Relaxed structures from a DFT study of interstitial Ti in Al7BN8 (Cm)

They can include metastable forms and reference structures, such as a clean host or a free molecule. Learned potentials proposed many of the starting structures, and made any amorphous part.

A periodic cell (Al42B6N48Ti, charge -2), relaxed in r2SCAN with forces of up to 0.44 eV/Å left:
97
Lattice="9.7657 0 0.0055 4.8829 -9.1373 0.0027 -0.0177 0 -10.5579" pbc="T T T"
Al 9.744 -6.152 -10.544
Al 5 -6.143 -10.518
N 8 -3.083 -10.514
Al 9.871 -3.068 -10.546
N 3.106 -0.106 -10.477
Al 4.974 -0.077 -10.501
Al 9.748 -0.073 -10.515
Al 4.767 -3.138 -10.441
Al 2.444 -4.59 -9.794
Al 12.253 -7.665 -9.689
N 10.32 -4.627 -9.678
N 5.496 -7.694 -9.648
Al 7.359 -7.72 -9.631
N 10.357 -7.65 -9.614
N 5.568 -4.643 -9.639
Al 7.416 -4.597 -9.62
N 5.458 -1.604 -9.6
Al 7.327 -1.621 -9.61
N 10.375 -1.561 -9.595
Al 2.527 -1.679 -9.528
N 3.43 -3.361 -8.532
N 12.891 -7.878 -7.955
Al 4.99 -7.671 -7.868
N 7.842 -7.727 -7.785
Al 9.727 -7.741 -7.845
B 2.987 -4.644 -7.842
Al 5.013 -4.606 -7.85
Al 9.932 -4.593 -7.838
N 7.932 -4.469 -7.767
N 7.901 -1.761 -7.775
Al 4.814 -1.662 -7.839
Al 9.805 -1.544 -7.83
N 2.945 -1.168 -7.657
B 7.287 -9.076 -6.961
N 10.265 -6.206 -6.962
Ti 12.276 -6.214 -6.966
N 5.751 -3.1 -6.955
B 7.346 -3.108 -6.994
N 10.391 -3.028 -6.956
Al 7.336 -0.17 -6.984
N 5.495 -0.1 -6.983
N 0.775 -0.008 -6.961
N 5.548 -6.163 -6.932
Al 7.41 -6.1 -6.936
Al 2.461 -2.863 -6.943
N 7.846 -9.106 -5.319
N 7.871 -3.085 -5.336
Al 9.747 -3.075 -5.25
Al 4.853 -0.042 -5.256
Al 4.926 -6.122 -5.183
N 7.945 -6.118 -5.163
Al 9.797 -6.146 -5.185
Al 5.001 -3.078 -5.235
N 3.124 -3.014 -5.219
Al 0.088 -0.019 -5.233
N 7.97 -0.044 -5.238
N 12.83 -6.161 -5.026
Al 2.49 -4.536 -4.351
N 10.356 -7.689 -4.308
Al 12.237 -7.733 -4.252
N 5.486 -7.649 -4.286
Al 7.349 -7.617 -4.285
N 5.499 -4.596 -4.302
Al 7.361 -4.609 -4.308
N 10.363 -4.586 -4.348
N 10.357 -1.566 -4.338
Al 2.473 -1.529 -4.346
N 5.486 -1.532 -4.321
Al 7.357 -1.546 -4.338
Al 9.818 -4.621 -2.565
Al 9.805 -1.552 -2.569
N 12.785 -7.844 -2.453
Al 4.936 -7.683 -2.525
Al 9.816 -7.668 -2.534
N 7.906 -7.542 -2.453
N 7.907 -4.744 -2.474
Al 4.925 -4.584 -2.537
N 3.009 -4.464 -2.54
N 3.021 -1.652 -2.549
Al 4.931 -1.591 -2.542
N 7.896 -1.462 -2.504
B 2.439 -3.074 -1.783
N 10.536 -3.08 -1.769
N 5.693 -6.138 -1.72
B 7.333 -6.148 -1.68
N 10.42 -6.14 -1.712
Al 12.261 -6.135 -1.738
Al 7.348 -3.098 -1.658
N 0.646 -0.062 -1.684
N 5.685 -0.057 -1.7
B 7.333 -0.07 -1.675
N 5.509 -3.091 -1.645
Al 2.488 -0.075 -1.645
N 2.91 -3.079 -0.34
N 7.88 -6.167 -0.106
N 7.857 -0.092 -0.131
N 12.905 -6.149 -0.027

A periodic cell (Al105B15N120Ti, charge +2), relaxed in r2SCAN with forces of up to 0.12 eV/Å left:
241
Lattice="9.7746 -9.1373 5.2844 -9.7746 -9.1373 -5.2844 4.8652 -9.1373 -10.5552" pbc="T T T"
Al 0.039 -22.848 -13.149
Al 0.04 -19.794 -13.149
N -1.873 -19.689 -13.088
N -1.864 -16.959 -13.081
Al -4.842 -16.781 -13.135
Al 0.056 -16.801 -13.137
N 0.789 -21.321 -12.303
B -2.45 -18.309 -12.295
N 0.649 -18.3 -12.265
Al -2.389 -15.358 -12.264
N -4.242 -15.259 -12.269
N 0.844 -15.29 -12.273
N 2.903 -21.321 -10.674
N -1.935 -18.284 -10.686
N 2.979 -15.255 -10.671
Al -0.046 -18.28 -10.564
N 3.152 -24.328 -10.519
Al 0.074 -21.32 -10.549
N 3.152 -18.312 -10.519
Al -4.92 -15.253 -10.544
N -1.771 -15.239 -10.538
Al 0.114 -15.246 -10.531
Al 0.005 -12.183 -10.481
N 3.084 -12.183 -10.546
N -1.888 -12.183 -10.447
Al 2.405 -22.878 -9.657
Al 2.405 -19.763 -9.657
N -4.297 -13.728 -9.676
N 5.492 -25.879 -9.623
N 0.556 -19.777 -9.641
N 0.598 -16.797 -9.638
Al 2.479 -16.8 -9.643
N 5.493 -16.763 -9.623
N -4.293 -16.735 -9.644
Al -2.413 -16.735 -9.642
Al -2.411 -13.77 -9.59
N 0.612 -13.705 -9.634
Al 2.489 -13.69 -9.644
N 5.467 -13.735 -9.641
N 0.612 -10.661 -9.634
Al 2.489 -10.677 -9.644
N 5.467 -10.632 -9.64
N 5.504 -22.655 -9.524
N 5.504 -19.986 -9.524
B 5.979 -21.32 -8.672
N 8.095 -23.063 -7.952
N 8.095 -19.578 -7.952
Al 0.035 -19.803 -7.856
Al 0.043 -16.736 -7.862
Al 4.932 -16.723 -7.851
Al 9.83 -16.703 -7.853
Al -4.838 -13.691 -7.875
Al 0.056 -13.726 -7.855
Al 4.932 -13.686 -7.86
Al -4.837 -10.675 -7.875
Al 4.932 -10.681 -7.86
Al 0.056 -10.641 -7.855
N 2.921 -22.99 -7.811
Al 4.741 -23.011 -7.804
N 2.921 -19.651 -7.811
Al 4.741 -19.629 -7.804
N 3.016 -16.878 -7.799
N -1.866 -16.628 -7.806
N 7.91 -16.545 -7.797
N -1.864 -13.856 -7.772
N 7.901 -13.815 -7.804
N 3.02 -13.581 -7.805
N -6.752 -10.784 -7.818
N 3.02 -10.786 -7.805
N -1.864 -10.51 -7.772
N 3.016 -7.488 -7.799
N 5.449 -21.32 -7.192
Ti 7.626 -21.32 -7.204
N 0.62 -21.32 -6.999
Al 2.442 -21.32 -6.979
N 10.278 -21.32 -7.01
N 0.783 -18.261 -7.01
B 2.385 -18.243 -6.988
N 5.533 -18.244 -6.985
N 10.619 -18.213 -6.988
Al 7.386 -18.146 -6.979
N -4.085 -15.225 -7.032
B -2.447 -15.229 -6.996
N 0.641 -15.235 -6.995
Al 2.477 -15.222 -6.985
N 5.686 -15.212 -7.019
B 7.324 -15.195 -7.011
N 10.423 -15.204 -6.981
B -7.333 -12.183 -7.007
N -4.241 -12.183 -7.015
Al -2.4 -12.183 -6.986
N 0.801 -12.183 -7.028
B 2.435 -12.183 -7.007
N 5.521 -12.183 -7
Al 7.356 -12.183 -6.985
N 5.686 -9.155 -7.019
N -4.084 -9.14 -7.032
B -2.447 -9.138 -6.995
N 0.641 -9.132 -6.995
Al 2.477 -9.145 -6.985
N 2.954 -18.272 -5.408
N 12.754 -18.249 -5.386
N -1.925 -15.233 -5.397
N 7.839 -15.22 -5.402
N -6.806 -12.183 -5.417
N 2.963 -12.183 -5.414
N -1.925 -9.133 -5.396
N 2.954 -6.094 -5.408
N 3.101 -21.32 -5.267
Al 4.966 -21.32 -5.263
Al 0.11 -18.259 -5.251
Al 4.854 -18.251 -5.26
N 8.004 -18.265 -5.253
Al -0.026 -15.229 -5.283
N 3.123 -15.23 -5.266
Al 4.997 -15.218 -5.261
Al 9.729 -15.223 -5.279
Al -4.904 -12.183 -5.295
N -1.762 -12.183 -5.262
Al 0.114 -12.183 -5.272
Al 4.862 -12.183 -5.286
N 7.986 -12.183 -5.26
N -6.647 -9.142 -5.272
Al -4.768 -9.144 -5.273
Al -0.026 -9.138 -5.283
N 3.123 -9.137 -5.266
Al 4.997 -9.148 -5.261
Al 0.111 -6.107 -5.25
Al 9.888 -18.257 -5.246
N 0.583 -19.817 -4.357
Al 2.463 -19.825 -4.366
N 5.477 -19.775 -4.392
Al -2.401 -16.779 -4.364
N 5.482 -16.768 -4.36
Al 7.362 -16.768 -4.357
N 0.602 -16.714 -4.352
Al 2.477 -16.709 -4.371
N 10.374 -16.706 -4.353
Al 12.254 -16.704 -4.358
N -4.286 -13.678 -4.37
Al -2.406 -13.673 -4.379
N 0.603 -13.73 -4.373
Al 2.486 -13.736 -4.386
N 5.479 -13.677 -4.366
Al 7.356 -13.671 -4.368
N 10.33 -13.726 -4.357
N -4.286 -10.688 -4.37
Al -2.406 -10.694 -4.38
N 5.479 -10.689 -4.366
Al 7.356 -10.695 -4.368
Al -7.287 -10.633 -4.379
N 0.603 -10.637 -4.372
Al 2.486 -10.63 -4.386
Al -7.261 -7.654 -4.376
N 0.602 -7.652 -4.352
Al 2.478 -7.657 -4.371
N -4.289 -7.594 -4.362
Al -2.401 -7.587 -4.364
N 0.584 -4.549 -4.357
Al 2.463 -4.541 -4.366
Al 7.364 -19.733 -4.305
Al 0.072 -16.751 -2.576
Al 9.818 -16.768 -2.577
Al 4.942 -16.739 -2.583
Al 0.064 -13.694 -2.611
Al 4.952 -13.718 -2.593
Al 9.809 -13.7 -2.571
Al 0.064 -10.672 -2.611
Al 4.952 -10.648 -2.593
Al 0.072 -7.615 -2.576
Al 4.942 -7.626 -2.583
Al -4.66 -4.669 -2.63
Al 0.05 -4.581 -2.573
N -1.839 -16.857 -2.515
N 7.909 -16.876 -2.521
N 3.023 -16.623 -2.532
N 3.031 -13.834 -2.541
N -1.852 -13.568 -2.529
N 7.906 -13.583 -2.525
N -1.852 -10.798 -2.529
N 7.906 -10.783 -2.525
N 3.03 -10.533 -2.541
N 3.023 -7.743 -2.532
N -1.839 -7.51 -2.515
N -1.885 -4.693 -2.52
N 3.023 -4.445 -2.533
B -2.466 -12.183 -1.756
N 5.715 -12.183 -1.768
N 0.648 -18.269 -1.718
Al 2.491 -18.274 -1.713
B 12.16 -15.26 -1.704
Al -2.377 -15.21 -1.702
N 0.818 -15.199 -1.721
B 2.46 -15.227 -1.74
N 5.535 -15.231 -1.729
Al 7.374 -15.232 -1.705
N 10.558 -15.242 -1.725
N 0.662 -12.183 -1.727
Al 2.517 -12.183 -1.738
B 7.334 -12.183 -1.744
Al -2.377 -9.156 -1.703
N 0.818 -9.167 -1.721
B 2.46 -9.139 -1.74
N 5.534 -9.135 -1.729
Al 7.374 -9.134 -1.705
B -2.416 -6.141 -1.7
N 0.648 -6.098 -1.718
Al 2.491 -6.092 -1.713
Al -2.429 -3.045 -1.708
N 0.807 -3.046 -1.74
N 2.974 -15.235 -0.162
N 2.974 -9.131 -0.163
Al -0.127 -12.183 -0.113
N 7.869 -12.183 -0.135
Al 0.007 -18.26 0.003
Al 0.156 -15.21 0.028
Al 4.893 -15.24 -0.016
N 8.019 -15.245 0.02
N 3.208 -12.183 -0.033
Al 5.089 -12.183 -0.01
Al 9.755 -12.183 0.005
Al 0.156 -9.156 0.028
Al 4.893 -9.127 -0.017
N 8.018 -9.121 0.02
Al 0.007 -6.107 0.003
N 3.127 -6.088 0.013
Al 5.006 -6.085 0.011
Al 0.111 -3.046 0.013
Al 2.603 -13.687 0.854
N 5.55 -13.741 0.875
Al 7.418 -13.74 0.888
Al 2.603 -10.68 0.854
N 5.549 -10.625 0.875
Al 7.418 -10.626 0.888
Al 2.514 -7.576 0.908
N 5.485 -7.635 0.923
Al 2.487 -4.596 0.905
Al 5.115 -10.559 2.655
Al 9.825 -10.649 2.711
N 7.89 -10.535 2.765
B 7.359 -9.087 3.584

A periodic cell (Al105B15N120Ti, charge -2), relaxed in r2SCAN:
241
Lattice="9.7746 -9.1373 5.2844 -9.7746 -9.1373 -5.2844 4.8652 -9.1373 -10.5552" pbc="T T T"
Al -0.061 -19.861 -13.141
N -1.869 -16.776 -13.067
Al 0.042 -16.778 -13.129
Al -4.845 -16.701 -13.132
Al 0.057 -13.706 -13.137
N -1.937 -19.376 -12.948
N 0.869 -21.321 -12.263
N 0.622 -18.306 -12.284
B -2.464 -18.154 -12.267
N -4.248 -15.195 -12.268
N 0.805 -15.236 -12.296
Al -2.408 -15.183 -12.247
N 3.002 -21.311 -10.662
N 2.964 -15.23 -10.685
N -1.905 -12.178 -10.678
Al -0.038 -18.267 -10.565
N -1.931 -18.196 -10.597
Al -4.908 -15.208 -10.556
Al -0.005 -12.184 -10.558
N 3.116 -12.165 -10.553
N 3.134 -24.365 -10.527
Al 0.117 -21.31 -10.539
N 3.124 -18.274 -10.549
N -1.76 -15.195 -10.524
Al 0.117 -15.217 -10.537
Al 2.483 -19.759 -9.654
Al 2.467 -16.786 -9.669
N 5.45 -13.71 -9.706
N 5.482 -25.914 -9.624
Al 2.504 -22.861 -9.648
N 5.493 -22.818 -9.633
N 0.609 -19.757 -9.637
N 5.501 -19.814 -9.638
N 0.598 -16.768 -9.649
N -4.292 -16.695 -9.631
Al -2.406 -16.671 -9.615
N 5.491 -16.727 -9.649
N -4.275 -13.714 -9.642
Al -2.398 -13.714 -9.634
N 0.621 -13.675 -9.64
Al 2.512 -13.658 -9.642
N 0.6 -10.684 -9.638
Al 2.486 -10.687 -9.65
N 5.509 -10.654 -9.628
N 8.281 -12.433 -8.563
N 8.045 -16.984 -7.994
Al 4.942 -22.839 -7.857
Al 0.06 -19.798 -7.865
Al 4.942 -19.794 -7.864
Al 9.834 -19.824 -7.852
Al 4.881 -16.81 -7.883
Al 0.084 -16.723 -7.866
Al -4.828 -13.687 -7.862
Al 0.083 -13.712 -7.861
Al 5.062 -13.664 -7.871
B 7.874 -13.709 -7.866
N -6.741 -10.754 -7.89
Al -4.826 -10.686 -7.852
Al 0.066 -10.653 -7.855
Al 4.943 -10.615 -7.861
N 3.029 -22.962 -7.806
N 7.916 -22.712 -7.796
N 7.916 -20.002 -7.795
N 3.029 -19.672 -7.815
N 2.989 -16.905 -7.825
N -1.837 -16.601 -7.787
N -1.837 -13.819 -7.798
N 3.055 -13.535 -7.807
N 3.023 -10.759 -7.813
N -1.853 -10.544 -7.791
N 3.018 -7.473 -7.801
B -7.331 -12.163 -7.106
N 0.649 -21.308 -6.998
Al 2.488 -21.313 -7.004
N 5.698 -21.318 -7.018
B 7.347 -21.331 -7.019
N 10.424 -21.333 -6.994
Al 7.382 -18.386 -6.994
N 0.807 -18.268 -7.023
B 2.434 -18.257 -7.02
N 5.537 -18.29 -6.996
N 10.618 -18.312 -7.001
N 5.395 -15.279 -6.992
Ti 7.426 -15.3 -6.984
N 10.425 -15.291 -6.955
N -4.049 -15.224 -7.031
B -2.414 -15.223 -7.002
N 0.695 -15.219 -7.005
Al 2.556 -15.205 -6.99
N -4.247 -12.189 -6.968
Al -2.408 -12.186 -6.964
N 0.821 -12.18 -7.017
B 2.461 -12.191 -7.021
N 5.509 -12.102 -6.978
N -4.078 -9.148 -6.999
B -2.438 -9.143 -6.964
N 0.65 -9.143 -6.983
Al 2.492 -9.131 -6.985
N 5.648 -9.057 -6.991
Al 7.348 -11.939 -6.939
N -6.847 -12.182 -5.681
N 2.974 -18.261 -5.424
N 12.771 -18.28 -5.395
N -1.855 -15.23 -5.419
N 2.971 -12.181 -5.395
N -1.918 -9.156 -5.374
N 2.964 -6.094 -5.427
N 3.13 -21.313 -5.287
Al 5.008 -21.313 -5.26
Al 0.121 -18.27 -5.272
Al 4.876 -18.274 -5.276
N 8.007 -18.269 -5.251
Al 9.896 -18.272 -5.253
Al 0.031 -15.226 -5.291
N -1.738 -12.177 -5.252
Al 0.13 -12.178 -5.261
Al 4.867 -12.164 -5.274
Al -9.737 -9.157 -5.272
Al -0.021 -9.149 -5.272
N 3.122 -9.136 -5.26
Al 0.106 -6.096 -5.269
N 3.075 -15.23 -5.216
Al 4.934 -15.232 -5.206
Al 9.812 -15.223 -5.202
Al -4.976 -12.228 -5.212
N 8.017 -12.105 -5.207
N -6.654 -9.196 -5.227
Al -4.782 -9.165 -5.241
Al 5 -9.108 -5.244
N 7.954 -15.236 -5.015
N 0.608 -19.815 -4.387
Al 2.488 -19.814 -4.41
N 5.501 -19.771 -4.354
Al 7.381 -19.772 -4.351
Al -2.351 -16.768 -4.386
N 0.605 -16.734 -4.355
Al 12.28 -16.731 -4.362
N -4.189 -13.726 -4.386
Al -2.35 -13.689 -4.381
N 0.607 -13.724 -4.351
Al 2.48 -13.725 -4.353
N 5.486 -13.669 -4.353
N -4.294 -10.699 -4.35
N 0.618 -10.635 -4.358
Al 2.494 -10.629 -4.375
Al -7.272 -7.681 -4.35
N -4.287 -7.598 -4.359
Al -2.408 -7.596 -4.363
N 0.599 -7.64 -4.37
Al 2.481 -7.647 -4.386
N 0.595 -4.545 -4.391
Al 2.477 -4.538 -4.419
N 5.48 -16.785 -4.331
Al 7.367 -16.823 -4.258
N 10.411 -16.754 -4.331
Al 2.478 -16.733 -4.349
N 10.41 -13.7 -4.336
Al 7.38 -13.612 -4.316
Al -7.217 -10.781 -4.278
Al -2.425 -10.713 -4.348
N 5.487 -10.662 -4.348
Al 7.37 -10.627 -4.325
Al 0.079 -16.771 -2.574
Al 4.942 -16.755 -2.553
Al 9.84 -16.775 -2.565
Al -4.737 -13.707 -2.597
Al 0.072 -13.701 -2.574
Al 4.955 -13.712 -2.573
Al 9.833 -13.68 -2.573
Al 0.072 -10.678 -2.586
Al 4.953 -10.642 -2.577
N 3.034 -7.757 -2.558
Al 0.061 -7.613 -2.591
Al 4.95 -7.612 -2.576
Al 0.061 -4.584 -2.609
N 3.031 -4.475 -2.624
N -1.832 -16.885 -2.528
N 3.03 -16.64 -2.499
N 3.041 -13.835 -2.514
N -1.833 -13.602 -2.516
N 7.913 -13.532 -2.466
N -1.831 -10.792 -2.519
N 7.921 -10.764 -2.49
N 3.04 -10.55 -2.537
N -1.855 -7.499 -2.524
N -1.853 -4.703 -2.53
N 7.919 -16.917 -2.448
N 0.822 -9.144 -1.754
Al 2.5 -6.098 -1.777
N 0.778 -3.04 -1.814
N 0.662 -18.285 -1.718
Al 2.504 -18.311 -1.681
Al -2.373 -15.247 -1.698
N 0.827 -15.235 -1.734
B 2.455 -15.246 -1.708
N 5.541 -15.229 -1.713
Al 7.382 -15.223 -1.696
N 10.573 -15.225 -1.74
B 12.216 -15.231 -1.726
B -2.425 -12.17 -1.698
N 0.668 -12.187 -1.717
Al 2.506 -12.188 -1.708
N 5.7 -12.174 -1.728
B 7.342 -12.177 -1.695
Al -2.408 -9.157 -1.715
B 2.461 -9.155 -1.741
N 5.548 -9.128 -1.724
Al 7.388 -9.114 -1.696
B -2.436 -6.099 -1.721
N 0.654 -6.097 -1.745
Al -2.375 -3.049 -1.716
N 2.987 -9.158 -0.19
N 2.979 -15.246 -0.117
N 7.853 -12.174 -0.094
N 3.16 -6.103 -0.073
Al 0.145 -15.233 0.025
Al 4.877 -15.241 0.006
N 8.005 -15.235 0.034
Al 0.02 -12.179 0.002
N 3.138 -12.192 0.02
Al 5.012 -12.184 0.024
Al 9.753 -12.175 -0.002
Al 0.135 -9.137 0.004
Al 4.887 -9.129 -0.01
N 8.027 -9.137 0.024
Al -0.002 -6.09 -0.021
Al 5.036 -6.092 0.012
Al 0.135 -3.021 -0.025
Al 2.474 -4.545 0.722
Al 2.521 -7.6 0.832
Al 2.507 -13.685 0.916
N 5.493 -13.736 0.92
Al 7.375 -13.741 0.919
Al 2.515 -10.689 0.902
N 5.489 -10.63 0.921
Al 7.375 -10.615 0.917
N 5.559 -7.643 0.882
Al 9.841 -10.641 2.673
N 7.932 -10.535 2.75
Al 5.042 -7.666 2.656
B 7.365 -9.161 3.569

A periodic cell (Al105B15N120Ti, charge -1, atomic moments summing to 0.6 μB), relaxed in r2SCAN with forces of up to 0.14 eV/Å left:
241
Lattice="9.7746 -9.1373 5.2844 -9.7746 -9.1373 -5.2844 4.8652 -9.1373 -10.5552" pbc="T T T"
Al -0.009 -19.812 -13.13
N -1.869 -16.795 -13.081
Al 0.043 -16.761 -13.132
Al -4.843 -16.715 -13.139
Al 0.05 -13.703 -13.136
N -1.909 -19.424 -13.017
N 0.88 -21.281 -12.253
N 0.633 -18.281 -12.28
B -2.453 -18.185 -12.295
N -4.25 -15.21 -12.273
Al -2.41 -15.198 -12.254
N 0.806 -15.229 -12.294
N 3 -21.306 -10.661
N 2.959 -15.227 -10.678
N -1.914 -12.186 -10.681
Al -0.034 -18.263 -10.563
N -1.929 -18.225 -10.645
Al -4.91 -15.217 -10.56
Al -0.016 -12.185 -10.558
N 3.118 -24.362 -10.534
Al 0.123 -21.305 -10.529
N 3.125 -18.27 -10.543
N -1.767 -15.207 -10.532
Al 0.108 -15.218 -10.539
N 3.11 -12.166 -10.545
Al 2.456 -16.785 -9.667
N 5.452 -13.702 -9.684
N 5.477 -25.909 -9.634
Al 2.498 -22.86 -9.645
N 5.484 -22.815 -9.634
N 0.605 -19.753 -9.634
Al 2.484 -19.756 -9.647
N 5.498 -19.809 -9.635
N 0.588 -16.767 -9.648
N -4.288 -16.709 -9.64
Al -2.405 -16.69 -9.635
N 5.486 -16.721 -9.635
N -4.281 -13.722 -9.645
Al -2.401 -13.724 -9.639
N 0.608 -13.677 -9.64
Al 2.491 -13.659 -9.646
N 0.594 -10.684 -9.637
Al 2.477 -10.683 -9.649
N 5.5 -10.64 -9.635
N 8.296 -12.681 -8.406
N 8.051 -17.025 -7.982
Al 4.938 -22.849 -7.857
Al 0.055 -19.802 -7.86
Al 4.936 -19.798 -7.863
Al 9.83 -19.822 -7.852
Al 4.842 -16.827 -7.884
Al 0.075 -16.728 -7.864
Al -4.827 -13.69 -7.869
Al 0.076 -13.714 -7.859
Al 4.98 -13.68 -7.872
N -6.743 -10.751 -7.867
Al -4.827 -10.677 -7.86
Al 0.06 -10.651 -7.856
Al 4.937 -10.636 -7.866
N 3.025 -22.966 -7.805
N 7.91 -22.723 -7.8
N 7.912 -20.022 -7.798
N 3.021 -19.675 -7.808
N 2.964 -16.916 -7.821
N -1.844 -16.612 -7.801
B 7.823 -13.878 -7.778
N -1.843 -13.823 -7.8
N 3.029 -13.54 -7.807
N 3.024 -10.77 -7.809
N -1.856 -10.541 -7.792
N 3.019 -7.48 -7.8
B -7.323 -12.15 -7.066
N 0.643 -21.312 -6.995
Al 2.482 -21.319 -6.996
N 5.691 -21.324 -7.02
B 7.34 -21.344 -7.022
N 10.42 -21.331 -6.992
Al 7.375 -18.427 -6.988
N 0.795 -18.274 -7.017
B 2.417 -18.269 -7.013
N 5.531 -18.289 -6.992
N 10.614 -18.304 -7
N 5.326 -15.286 -6.976
N -4.052 -15.224 -7.035
B -2.419 -15.224 -7.012
N 0.682 -15.223 -7.005
Al 2.539 -15.216 -6.988
N 10.388 -15.246 -6.986
N -4.24 -12.185 -6.99
Al -2.401 -12.184 -6.974
N 0.815 -12.178 -7.016
B 2.446 -12.188 -7.015
N 5.536 -12.141 -6.995
N -4.08 -9.146 -7
B -2.439 -9.141 -6.957
N 0.648 -9.143 -6.984
Al 2.489 -9.134 -6.984
N 5.662 -9.087 -7.008
Ti 7.317 -15.472 -6.905
Al 7.365 -11.915 -6.937
N -6.827 -12.155 -5.608
N 2.961 -18.264 -5.415
N 12.76 -18.276 -5.393
N -1.861 -15.233 -5.426
N 2.969 -12.183 -5.399
N -1.922 -9.157 -5.366
N 2.963 -6.092 -5.419
N 3.126 -21.315 -5.277
Al 5.004 -21.318 -5.262
Al 0.112 -18.276 -5.265
Al 4.862 -18.279 -5.273
Al 9.889 -18.27 -5.252
Al 0.025 -15.227 -5.291
Al -4.936 -12.217 -5.259
N -1.742 -12.172 -5.258
Al 0.125 -12.171 -5.261
Al 4.867 -12.177 -5.282
Al -9.757 -9.143 -5.279
Al -0.021 -9.144 -5.27
N 3.127 -9.134 -5.26
Al 5.003 -9.119 -5.256
Al 0.109 -6.094 -5.262
N 7.997 -18.276 -5.247
N 3.046 -15.229 -5.21
Al 4.895 -15.236 -5.18
Al 9.785 -15.216 -5.212
N 8.018 -12.129 -5.224
N -6.652 -9.152 -5.25
Al -4.777 -9.153 -5.246
N 7.937 -15.267 -4.975
N 0.602 -19.818 -4.376
Al 2.482 -19.82 -4.397
N 5.495 -19.774 -4.357
Al 7.374 -19.783 -4.35
Al -2.355 -16.77 -4.389
N 0.589 -16.735 -4.353
Al 12.27 -16.726 -4.36
N -4.183 -13.709 -4.401
Al -2.337 -13.688 -4.396
N 0.589 -13.718 -4.35
N 5.477 -13.674 -4.352
N 5.489 -10.675 -4.36
N 0.617 -10.632 -4.358
Al 2.493 -10.626 -4.377
Al -7.28 -7.649 -4.364
N -4.285 -7.595 -4.359
Al -2.404 -7.59 -4.36
N 0.6 -7.639 -4.365
Al 2.482 -7.645 -4.381
N 0.596 -4.543 -4.378
Al 2.479 -4.535 -4.399
N 5.466 -16.792 -4.327
Al 2.459 -16.733 -4.347
N 10.401 -16.744 -4.34
Al 2.462 -13.721 -4.35
N 10.402 -13.7 -4.341
Al 7.371 -13.632 -4.311
Al -7.246 -10.686 -4.346
N -4.306 -10.703 -4.349
Al -2.42 -10.712 -4.349
Al 7.371 -10.643 -4.331
Al 7.354 -16.848 -4.225
Al 0.065 -16.762 -2.574
Al 9.838 -16.774 -2.567
Al 0.061 -13.693 -2.571
Al 4.95 -13.709 -2.569
Al 9.829 -13.683 -2.572
Al -4.668 -13.631 -2.613
Al 0.077 -10.67 -2.585
Al 4.951 -10.644 -2.583
Al 0.067 -7.602 -2.586
Al 4.952 -7.614 -2.584
Al 0.066 -4.578 -2.596
N 3.031 -4.454 -2.588
N -1.847 -16.876 -2.527
Al 4.933 -16.75 -2.548
N 3.022 -16.628 -2.506
N 3.034 -13.829 -2.516
N -1.85 -13.592 -2.52
N 7.908 -13.535 -2.465
N -1.83 -10.783 -2.517
N 7.917 -10.768 -2.5
N 3.037 -10.545 -2.539
N 3.036 -7.744 -2.55
N -1.85 -7.49 -2.521
N -1.851 -4.696 -2.525
N 7.915 -16.925 -2.428
Al 2.504 -6.09 -1.755
N 0.794 -3.034 -1.785
N 0.654 -18.275 -1.72
Al 2.495 -18.286 -1.697
Al -2.389 -15.239 -1.703
N 0.819 -15.227 -1.736
B 2.449 -15.232 -1.711
N 5.537 -15.227 -1.712
Al 7.378 -15.222 -1.688
N 10.571 -15.226 -1.737
B 12.212 -15.229 -1.724
N 0.661 -12.18 -1.716
Al 2.501 -12.181 -1.708
N 5.697 -12.173 -1.729
B 7.336 -12.181 -1.695
B -2.409 -12.146 -1.689
Al -2.393 -9.141 -1.711
N 0.822 -9.136 -1.75
B 2.459 -9.146 -1.736
N 5.543 -9.13 -1.729
Al 7.383 -9.119 -1.7
B -2.433 -6.091 -1.721
N 0.658 -6.089 -1.728
Al -2.381 -3.045 -1.712
N 2.983 -9.146 -0.185
N 2.978 -15.23 -0.121
N 7.85 -12.172 -0.095
Al 0.132 -15.226 0.021
Al 4.877 -15.234 0.007
N 8.007 -15.231 0.039
Al 0.019 -12.172 0.006
N 3.133 -12.186 0.018
Al 5.008 -12.18 0.024
Al 9.75 -12.178 0.003
Al 0.138 -9.131 0.009
Al 4.884 -9.125 -0.013
N 8.02 -9.139 0.021
Al -0.007 -6.085 -0.008
N 3.163 -6.084 -0.041
Al 5.043 -6.089 0.007
Al 0.121 -3.019 -0.014
Al 2.467 -4.538 0.751
Al 2.498 -13.676 0.913
N 5.491 -13.731 0.922
Al 7.374 -13.737 0.922
Al 2.512 -10.684 0.9
N 5.483 -10.626 0.921
Al 7.368 -10.614 0.918
Al 2.517 -7.592 0.852
N 5.555 -7.637 0.88
Al 9.839 -10.64 2.684
Al 5.041 -7.664 2.653
N 7.928 -10.533 2.753
B 7.357 -9.158 3.572
